Calculated properties

low-density amorphous InGaZnO4 (4.75 g/cm³), In atom (bonded to 5 O; 2.72 Å from the defect) at interstitial H (charge -1; as a hydroxyl; nearest metals Zn at 2.3 Å, In at 2.6 Å, In at 2.7 Å, In at 2.8 Å and Ga at 2.9 Å)
functional: HSE06 on r2SCAN geometries
remark: such values missed their lab check, which had only other elements; a learned potential made the glass; metals trap two of the electrons, and in HSE06 such forms are almost never as stable as charge +1; includes a lasting rearrangement of the glass
C_Q(¹¹⁵In): -191 MHz